Relaxed structures from a DFT study of GaMe3 adsorbed on amorphous Si3N4 with 4.3 F and 4.3 NH per nm²

They can include metastable forms and reference structures, such as a clean host or a free molecule. Learned potentials proposed many of the starting structures, and made any amorphous part.

A slab (C3F5GaH27N41Si31), relaxed in r2SCAN+rVV10 with the first 39 atoms held:
108
Lattice="10.7284 0 0 0.5929 10.8538 0 0 0 30" pbc="T T F"
H 2.188 4.547 5
H 5.754 2.33 5.18
H 10.494 4.261 5.169
H 3.997 7.335 5.398
H 6.981 8.052 5.417
H 3.483 2.948 5.589
H 6.258 10.457 5.727
H 5.228 4.859 5.786
Si 1.007 4.577 5.898
H 1.956 8.568 6.009
H 10.335 1.802 6.179
N 3.734 6.919 6.282
Si 5.192 1.868 6.478
N 3.711 2.662 6.536
N 8.811 6.255 6.483
H 2.967 10.382 6.474
N 5.474 0.144 6.553
H 8.732 0.884 6.606
H 11.187 8.916 6.608
N 0.959 6.191 6.706
Si 7.428 7.49 6.714
N 8.138 0.096 6.828
Si 4.791 5.75 6.882
Si 2.231 7.385 6.867
N 10.335 8.554 7.019
N 1.193 3.546 7.276
Si 10.277 6.88 7.401
N 3.258 10.443 7.433
Si 10.619 2.415 7.501
N 6.178 6.616 7.522
Si 6.697 0.455 7.707
N 6.376 2.136 7.84
Si 2.889 3.427 7.774
Si 9.291 9.658 7.783
Si 8.696 4.95 7.914
N 7.897 8.588 7.904
N 9.094 3.269 7.985
N 3.942 4.813 8.137
N 2.371 7.853 8.543
Si 2.263 0.797 8.62
N 0.538 1.136 8.565
Si 3.486 9.262 8.636
Si 7.494 3.035 8.817
N 9.791 5.96 8.791
N 7.268 4.742 8.879
N 3.082 2.268 9.002
N 4.982 8.64 9.029
Si 6.642 8.919 9.04
Si 6.424 6.202 9.213
N 7.108 10.533 9.349
N 9.647 10.495 9.319
Si 3.931 5.091 9.827
N 3.414 10.559 9.814
Si 10.516 0.263 9.901
Si 1.964 7.058 10.098
N 7.058 7.584 10.079
N 5.011 6.291 10.238
N 2.301 5.332 10.274
N 7.783 2.462 10.42
Si 10.013 5.749 10.458
Si 8.425 10.313 10.527
Si 3.653 2.456 10.632
N 4.647 3.799 10.643
Si 4.696 7.942 10.639
N 11.104 7.048 10.727
N 0.942 9.699 10.673
N 10.496 4.112 10.829
N 3.027 7.989 11.136
N 4.739 1.267 11.213
Si 9.414 2.755 11.234
N 10.469 1.367 11.26
Si 1.428 4.244 11.344
Si 4.368 10.708 11.274
Si 10.638 8.543 11.43
N 8.967 8.849 11.39
Si 6.458 1.742 11.481
N 8.706 6.018 11.537
Si 7.921 7.508 11.522
N 2.203 2.71 11.567
H 4.993 4.084 11.553
N 5.256 9.272 11.622
N 7.326 0.35 11.876
Si 2.146 9.35 11.857
Si 1.264 1.404 12.215
N 2.913 10.84 12.319
H 8.682 5.435 12.365
H 5.579 9.148 12.573
F 6.312 2.763 12.689
F 8.97 3.047 12.732
H 7.607 0.074 12.81
F 1.404 4.957 12.772
F 7.023 7.563 12.838
N 0.913 8.633 12.897
H 1.15 7.717 13.274
F 0.792 1.789 13.67
H 9.257 0.467 13.925
H 9.354 7.173 14.545
H 8.597 10.144 14.454
C 9.562 10.604 14.695
Ga 10.915 9.19 14.979
H 10.913 6.576 15.138
C 10.17 7.372 15.249
H 2.329 10.589 15.329
H 2.689 8.863 15.507
H 8.826 0.326 15.613
C 1.953 9.643 15.722
H 9.744 7.269 16.251
H 1.899 9.738 16.81

A slab (C3F5GaH27N41Si31), relaxed in r2SCAN+rVV10 with the first 39 atoms held:
108
Lattice="10.7284 0 0 0.5929 10.8538 0 0 0 30" pbc="T T F"
H 2.188 4.547 5
H 5.754 2.33 5.18
H 10.494 4.261 5.169
H 3.997 7.335 5.398
H 6.981 8.052 5.417
H 3.483 2.948 5.589
H 6.258 10.457 5.727
H 5.228 4.859 5.786
Si 1.007 4.577 5.898
H 1.956 8.568 6.009
H 10.335 1.802 6.179
N 3.734 6.919 6.282
Si 5.192 1.868 6.478
N 3.711 2.662 6.536
N 8.811 6.255 6.483
H 2.967 10.382 6.474
N 5.474 0.144 6.553
H 8.732 0.884 6.606
H 11.187 8.916 6.608
N 0.959 6.191 6.706
Si 7.428 7.49 6.714
N 8.138 0.096 6.828
Si 4.791 5.75 6.882
Si 2.231 7.385 6.867
N 10.335 8.554 7.019
N 1.193 3.546 7.276
Si 10.277 6.88 7.401
N 3.258 10.443 7.433
Si 10.619 2.415 7.501
N 6.178 6.616 7.522
Si 6.697 0.455 7.707
N 6.376 2.136 7.84
Si 2.889 3.427 7.774
Si 9.291 9.658 7.783
Si 8.696 4.95 7.914
N 7.897 8.588 7.904
N 9.094 3.269 7.985
N 3.942 4.813 8.137
N 2.371 7.853 8.543
Si 2.263 0.797 8.62
N 0.538 1.136 8.565
Si 3.486 9.262 8.636
Si 7.494 3.035 8.817
N 9.791 5.96 8.791
N 7.268 4.742 8.879
N 3.082 2.268 9.001
N 4.982 8.64 9.029
Si 6.641 8.919 9.04
Si 6.424 6.202 9.213
N 7.108 10.533 9.349
N 9.647 10.495 9.319
Si 3.931 5.091 9.827
N 3.414 10.559 9.814
Si 10.516 0.263 9.901
Si 1.964 7.058 10.098
N 7.058 7.584 10.079
N 5.011 6.291 10.238
N 2.301 5.332 10.274
N 7.783 2.462 10.42
Si 10.013 5.749 10.458
Si 8.425 10.313 10.527
Si 3.653 2.456 10.632
N 4.647 3.799 10.643
Si 4.696 7.942 10.639
N 11.104 7.048 10.727
N 0.942 9.698 10.673
N 10.496 4.112 10.829
N 3.027 7.989 11.136
N 4.739 1.266 11.214
Si 9.414 2.754 11.234
N 10.469 1.366 11.26
Si 1.428 4.244 11.343
Si 4.367 10.708 11.275
Si 10.638 8.543 11.431
N 8.967 8.849 11.39
Si 6.458 1.742 11.481
N 8.706 6.018 11.537
Si 7.921 7.508 11.522
N 2.203 2.709 11.565
H 4.992 4.084 11.553
N 5.255 9.272 11.622
N 7.326 0.35 11.876
Si 2.146 9.349 11.858
Si 1.264 1.404 12.214
N 2.912 10.84 12.319
H 8.683 5.436 12.365
H 5.583 9.148 12.571
F 6.312 2.763 12.689
F 8.97 3.044 12.732
H 7.609 0.077 12.81
F 1.406 4.956 12.771
F 7.022 7.562 12.837
N 0.912 8.634 12.897
H 1.15 7.719 13.277
F 0.795 1.793 13.669
H 9.243 0.463 13.921
H 9.352 7.171 14.538
H 8.586 10.135 14.454
C 9.549 10.6 14.694
Ga 10.909 9.191 14.979
H 10.907 6.575 15.142
C 10.164 7.371 15.247
H 2.326 10.585 15.336
H 2.675 8.859 15.537
H 8.813 0.323 15.61
C 1.941 9.645 15.735
H 9.733 7.271 16.246
H 1.873 9.751 16.821

A slab (C3F5GaH27N41Si31), relaxed in r2SCAN+rVV10 with the first 39 atoms held:
108
Lattice="10.7284 0 0 0.5929 10.8538 0 0 0 30" pbc="T T F"
H 2.188 4.547 5
H 5.754 2.33 5.18
H 10.494 4.261 5.169
H 3.997 7.335 5.398
H 6.981 8.052 5.417
H 3.483 2.948 5.589
H 6.258 10.457 5.727
H 5.228 4.859 5.786
Si 1.007 4.577 5.898
H 1.956 8.568 6.009
H 10.335 1.802 6.179
N 3.734 6.919 6.282
Si 5.192 1.868 6.478
N 3.711 2.662 6.536
N 8.811 6.255 6.483
H 2.967 10.382 6.474
N 5.474 0.144 6.553
H 8.732 0.884 6.606
H 11.187 8.916 6.608
N 0.959 6.191 6.706
Si 7.428 7.49 6.714
N 8.138 0.096 6.828
Si 4.791 5.75 6.882
Si 2.231 7.385 6.867
N 10.335 8.554 7.019
N 1.193 3.546 7.276
Si 10.277 6.88 7.401
N 3.258 10.443 7.433
Si 10.619 2.415 7.501
N 6.178 6.616 7.522
Si 6.697 0.455 7.707
N 6.376 2.136 7.84
Si 2.889 3.427 7.774
Si 9.291 9.658 7.783
Si 8.696 4.95 7.914
N 7.897 8.588 7.904
N 9.094 3.269 7.985
N 3.942 4.813 8.137
N 2.371 7.853 8.543
Si 2.265 0.802 8.616
N 0.542 1.137 8.56
Si 3.474 9.266 8.646
Si 7.496 3.032 8.815
N 9.794 5.958 8.791
N 7.269 4.738 8.882
N 3.091 2.267 8.996
N 4.977 8.655 9.035
Si 6.64 8.917 9.037
Si 6.42 6.197 9.211
N 7.109 10.531 9.347
N 9.65 10.503 9.314
Si 3.923 5.097 9.826
N 3.404 10.575 9.829
Si 10.529 0.247 9.892
Si 1.951 7.068 10.104
N 7.055 7.578 10.068
N 5.006 6.294 10.233
N 2.293 5.337 10.275
N 7.79 2.445 10.414
Si 10.016 5.751 10.46
Si 8.429 10.326 10.518
Si 3.666 2.453 10.622
N 4.643 3.805 10.64
Si 4.688 7.943 10.636
N 0.964 9.679 10.636
N 11.093 7.056 10.74
N 10.496 4.106 10.827
N 3.024 7.992 11.133
N 4.755 1.265 11.206
N 10.479 1.355 11.248
Si 9.421 2.743 11.229
Si 1.43 4.238 11.338
Si 4.39 10.703 11.266
Si 10.63 8.565 11.446
N 8.949 8.857 11.376
Si 6.471 1.749 11.49
N 2.211 2.697 11.55
N 8.704 6.02 11.533
Si 7.914 7.508 11.509
H 4.99 4.089 11.55
N 5.274 9.266 11.621
N 7.391 0.388 11.889
Si 2.129 9.334 11.875
Si 1.259 1.408 12.198
H 8.633 5.408 12.334
N 2.935 10.825 12.367
H 5.432 9.105 12.611
F 6.313 2.8 12.67
F 8.977 3.04 12.727
F 1.413 4.922 12.778
F 7.03 7.553 12.837
H 7.991 10.765 12.778
N 0.85 8.777 12.885
F 0.79 1.833 13.641
H 0.946 8.114 13.64
H 3.404 7.771 13.679
H 5.444 0.127 13.953
H 4.491 1.573 14.311
H 4.956 8.077 14.437
C 3.892 8.329 14.481
C 4.668 0.538 14.605
Ga 3.612 10.306 14.645
H 1.136 10.519 15.309
H 3.509 7.908 15.416
H 5.087 0.554 15.615
C 2.085 10.806 15.764
H 1.454 1.017 15.989
H 2.178 10.258 16.707

The free adsorbate (C3GaH9), relaxed in r2SCAN+rVV10:
13
C3GaH9
Ga 0.003 -0.003 -0.008
C 1.851 0.441 0.471
H 2.557 -0.202 -0.058
H 2.003 0.258 1.539
H 2.105 1.482 0.269
C -1.245 1.422 -0.513
H -1.229 2.228 0.225
H -2.271 1.073 -0.626
H -0.93 1.864 -1.463
C -0.604 -1.866 0.033
H -1.101 -2.129 -0.903
H 0.205 -2.576 0.209
H -1.346 -1.993 0.825
